## ordered Sn₀.₅Ge₀.₅ (#156), phosphorus on the germanium site (site 1 of 3), 1 out of 12
r²SCAN results
substitution energy: 0.31 eV

## half-Heusler LuNiSb, zirconium on the lutetium site, 1 out of 8
optB88-vdW results
remark: doubtful: it includes the strain energy of another functional's geometry
substitution energy: 0.61 eV

## Ge5Si9 (R3m), Sn substituting for Ge (site 4 of 5), 1 in 15
PBE results
remark: doubtful: it includes the strain energy of another functional's geometry
substitution energy: 0.53 eV

## Bi2 Ga1 O6 Sc1 (#146), germanium on the bismuth site (site 1 of 2), 1 out of 8
MACE-MPA-0+D3(BJ) (machine-learned potential) results
substitution energy: 0.96 eV

## 2H-carborundum (#186), phosphorus on the carbon site, 1 out of 18
PBE results
remark: doubtful: it includes the strain energy of another functional's geometry
substitution energy: 3.06 eV

## Co6 Ta1 Ti1 (#123), hafnium on the tantalum site, 1 out of 4
r²SCAN results
remark: doubtful: it includes the strain energy of another functional's geometry
substitution energy: 0.32 eV

## HfSn3S2Se6 (P3m1), P substituting for Se (site 3 of 6), 1 in 18
PET-OMat-S+D3(BJ) (machine-learned potential) results
substitution energy: 2.07 eV

## Bi2 K1 (#141), strontium on the potassium site, +3.6% biaxial strain in the (001) plane, 1/8 doping
r²SCAN results
remark: doubtful
substitution energy: -0.51 eV

## silver aluminum ditelluride (AgAlTe₂) (#6), platinum on the silver site (site 2 of 4), 1 out of 8
PBE results
remark: doubtful: it includes the strain energy of another functional's geometry
substitution energy: -1.12 eV

## half-Heusler lithium zinc nitride, magnesium on the lithium site, 1 out of 16
PBE results
substitution energy: 1.20 eV

## Al1 Ga1 O3 (#2), indium on the aluminum site, 1 out of 6
MACE-MPA-0+D3(BJ) (machine-learned potential) results
substitution energy: 4.11 eV

## C1 Si6 Sn1 (#160), bismuth on the tin site, 1 out of 4
LDA results
remark: doubtful: it includes the strain energy of another functional's geometry
substitution energy: 0.97 eV

## GST-124 (GeSb₂Te₄) (#166), silicon on the antimony site, 1 out of 8
PBEsol results
substitution energy: 0.32 eV

## Al2 Cu1 S4, tin on the aluminum site (4-fold site) in a sheet, 1 out of 8
revPBE results
remark: doubtful: it includes the strain energy of another functional's geometry
substitution energy: 2.35 eV

## half-Heusler yttrium platinum antimonide, lead on the antimony site, 1 out of 8
PBEsol results
remark: doubtful: it includes the strain energy of another functional's geometry
substitution energy: 1.13 eV

## Mo3 S8 Ta1 (#25), phosphorus on the sulfur site (site 1 of 4), 1 out of 16
MACE-MPA-0 (machine-learned potential) results
remark: doubtful: it includes the strain energy of another functional's geometry
substitution energy: 1.54 eV

## Au1 S1 Ta5 (#216), tellurium on the sulfur site, 1 out of 4
PBE results
substitution energy: 3.04 eV

## orthorhombic MgSiN2 (Pna21), Ga substituting for Si, 1 in 8
PBEsol results
substitution energy: 4.25 eV

## ordered WS₁.₂₅Se₀.₇₅ (#156), nitrogen on the sulfur site (site 4 of 5), 1 out of 15
LDA results
remark: doubtful: it includes the strain energy of another functional's geometry
substitution energy: 1.20 eV

## Co2 Pd1 Pt1 Si2 (#115), gold on the palladium site, 1 out of 4
PET-OMat-S (machine-learned potential) results
substitution energy: 0.92 eV

## ordered Si₀.₅Ge₀.₂₅Sn₀.₂₅ (#160), bismuth on the tin site, 1 out of 7
PBE results
substitution energy: 0.94 eV

## 2H-molybdenum(IV) telluride (#194), antimony on the tellurium site, 1 out of 16
LDA results
remark: doubtful: it includes the strain energy of another functional's geometry
substitution energy: 1.12 eV

## tungsten(IV) sulfide (WS₂) (#194), phosphorus on the sulfur site, 1 out of 16
PET-OMat-S+D3(BJ) (machine-learned potential) results
substitution energy: 1.51 eV

## ordered Sn₀.₅Ge₀.₅O₂ (#113), bismuth on the tin site, 1 out of 4
SevenNet-l3i5+D3(BJ) (machine-learned potential) results
substitution energy: 2.81 eV